First-principles data

| Compound | Space group | Case | Functional | Remark | Result |
|---|---|---|---|---|---|
| GeHfO₄ | #216 | - | MACE-MPA-0 (machine-learned potential) | - | lowest q = 0 optical phonon frequency ν_opt (minus sign if imaginary) -57.04 cm⁻¹ |
| AgCl₆Cs₂Sc | #164 | - | PET-OMat-S (machine-learned potential) | without LO-TO splitting | top zone-centre optical mode 276 cm⁻¹ |
| AlGeHPb | #156 | - | LDA (VWN) | - | DOS within ~0.2 eV of EF 0.121 states/eV per atom |
| SiS2-type beryllium dichloride | - | +1.2% equibiaxial strain in (001) | PET-OMat-S+D3(BJ) (machine-learned potential) | - | strain energy per atom 0.356 meV per atom; avg. in-plane stress (+ = tension) 0.214 GPa |
| rhombohedral KNbO3 | R3m | - | PBEsol0 | - | calculated band gap 4.5 eV |
| TiW₂ | #69 | - | DFT (PBEsol) | - | unit-cell edge length a 3.139 angstrom; unit-cell parameter b 4.491 angstrom; unit-cell parameter c 13.34 angstrom; density 14.67 g/cm^3; mean distance to the closest neighbouring atom 2.711 angstrom |
| Janus SSeSn | #156 | +2.4% uniaxial strain parallel to [112̄0] | PBE+D3(BJ) | doubtful | ⟨ε∞⟩ 10.54; directionally averaged long-wavelength refractive index 3.247 |
| BaSrF4 | P4/mmm | +2% biaxial strain in the (100) plane | GW (G₀W₀@PBE) | - | calculated band gap 9.3 eV |
| InGaAlSb3 | Cc | - | PET-OMat-S (machine-learned potential) | - | E_form -0.1 eV per atom |
| Mo₂S₃Se | - | sheet, in-plane εxx = εyy = -2.4% | MS2 | - | calculated direct band gap 1.811 eV |
| Al₂LaO₆Y | #123 | - | MACE-MPA-0 (machine-learned potential) | - | E_form -3.4 eV per atom |
| S₄SnV | #65 | 2 GPa | DFT (PBE) | - | calculated band gap 0.0 eV |